r²SCAN predicts that AgAu4Zn2Al in R-3m has an imaginary part of the dielectric constant due to interband transitions at 0.5 eV of 34, an imaginary part of the dielectric constant due to interband transitions at 0.75 eV of 31, an imaginary part of the dielectric constant due to interband transitions at 1 eV of 21, an imaginary part of the dielectric constant due to interband transitions at 1.25 eV of 14, an imaginary part of the dielectric constant due to interband transitions at 1.5 eV of 13 and an imaginary part of the dielectric constant due to interband transitions at 2 eV of 15.
r²SCAN gives AuIn in Cmcm an imaginary part of the dielectric constant due to interband transitions at 0.5 eV of 44, an imaginary part of the dielectric constant due to interband transitions at 0.75 eV of 51, an imaginary part of the dielectric constant due to interband transitions at 1 eV of 63, an imaginary part of the dielectric constant due to interband transitions at 1.25 eV of 46, an imaginary part of the dielectric constant due to interband transitions at 1.5 eV of 33 and an imaginary part of the dielectric constant due to interband transitions at 2 eV of 22.
r²SCAN gives Sc6Ge2PS3 in C2/m, no. 12 an imaginary part of the dielectric constant due to interband transitions at 0.5 eV of 4.9, an imaginary part of the dielectric constant due to interband transitions at 0.75 eV of 8.6, an imaginary part of the dielectric constant due to interband transitions at 1 eV of 11, an imaginary part of the dielectric constant due to interband transitions at 1.25 eV of 12, an imaginary part of the dielectric constant due to interband transitions at 1.5 eV of 13 and an imaginary part of the dielectric constant due to interband transitions at 2 eV of 13.
r²SCAN gives PrAgPb in P63mc an imaginary part of the dielectric constant due to interband transitions at 3 eV of 17 and an imaginary part of the dielectric constant due to interband transitions at 5 eV of 6.3.
r²SCAN predicts that HoCuGe in P6_3mc, no. 186 has an imaginary part of the dielectric constant due to interband transitions at 0.5 eV of 5.8, an imaginary part of the dielectric constant due to interband transitions at 0.75 eV of 12, an imaginary part of the dielectric constant due to interband transitions at 1 eV of 11, an imaginary part of the dielectric constant due to interband transitions at 1.25 eV of 13, an imaginary part of the dielectric constant due to interband transitions at 1.5 eV of 24 and an imaginary part of the dielectric constant due to interband transitions at 2 eV of 35.
r²SCAN predicts that MnCu5Sn2 in P4/mmm has an imaginary part of the dielectric constant due to interband transitions at 3 eV of 11 and an imaginary part of the dielectric constant due to interband transitions at 5 eV of 7.8.
r2SCAN+rVV10 gives La4Y3MgTe8 in R-3m, no. 166 an imaginary part of the dielectric constant due to interband transitions at 3 eV of 2.4 and an imaginary part of the dielectric constant due to interband transitions at 5 eV of 9.9.
r²SCAN predicts that Ti3Ta2NbC6 in C2/m, no. 12 has an imaginary part of the dielectric constant due to interband transitions at 3 eV of 14 and an imaginary part of the dielectric constant due to interband transitions at 5 eV of 11.
r²SCAN gives GeNb4Se8 in P63/mmc an imaginary part of the dielectric constant due to interband transitions at 3 eV of 12 and an imaginary part of the dielectric constant due to interband transitions at 5 eV of 11.
r²SCAN gives Ba2PdPt3Sb4 in P-4m2 an imaginary part of the dielectric constant due to interband transitions at 0.5 eV of 45, an imaginary part of the dielectric constant due to interband transitions at 0.75 eV of 29, an imaginary part of the dielectric constant due to interband transitions at 1 eV of 26, an imaginary part of the dielectric constant due to interband transitions at 1.25 eV of 22, an imaginary part of the dielectric constant due to interband transitions at 1.5 eV of 15 and an imaginary part of the dielectric constant due to interband transitions at 2 eV of 8.8.
r²SCAN predicts that TiFeGa2 in P4/mmm, no. 123 has an imaginary part of the dielectric constant due to interband transitions at 3 eV of 13 and an imaginary part of the dielectric constant due to interband transitions at 5 eV of 16.
r²SCAN gives Sc6As3TeSe2 in C2/m, no. 12 an imaginary part of the dielectric constant due to interband transitions at 0.5 eV of 6.1, an imaginary part of the dielectric constant due to interband transitions at 0.75 eV of 3.7, an imaginary part of the dielectric constant due to interband transitions at 1 eV of 7.0, an imaginary part of the dielectric constant due to interband transitions at 1.25 eV of 3.9, an imaginary part of the dielectric constant due to interband transitions at 1.5 eV of 4.2 and an imaginary part of the dielectric constant due to interband transitions at 2 eV of 5.9.
r²SCAN gives Ba4YZn5 in P4/mmm, no. 123 an imaginary part of the dielectric constant due to interband transitions at 3 eV of 4.4 and an imaginary part of the dielectric constant due to interband transitions at 5 eV of 3.5.
r²SCAN gives Nb14IrGa in Cmmm, no. 65 an imaginary part of the dielectric constant due to interband transitions at 0.5 eV of 153, an imaginary part of the dielectric constant due to interband transitions at 0.75 eV of 81, an imaginary part of the dielectric constant due to interband transitions at 1 eV of 55, an imaginary part of the dielectric constant due to interband transitions at 1.25 eV of 42, an imaginary part of the dielectric constant due to interband transitions at 1.5 eV of 37 and an imaginary part of the dielectric constant due to interband transitions at 2 eV of 25.
r²SCAN predicts that VNi6Pt in P-6m2, no. 187 has an imaginary part of the dielectric constant due to interband transitions at 0.5 eV of 154, an imaginary part of the dielectric constant due to interband transitions at 0.75 eV of 82, an imaginary part of the dielectric constant due to interband transitions at 1 eV of 60, an imaginary part of the dielectric constant due to interband transitions at 1.25 eV of 46, an imaginary part of the dielectric constant due to interband transitions at 1.5 eV of 38 and an imaginary part of the dielectric constant due to interband transitions at 2 eV of 29.
r²SCAN gives Pd4In in C2/m an imaginary part of the dielectric constant due to interband transitions at 3 eV of 9.8 and an imaginary part of the dielectric constant due to interband transitions at 5 eV of 5.6.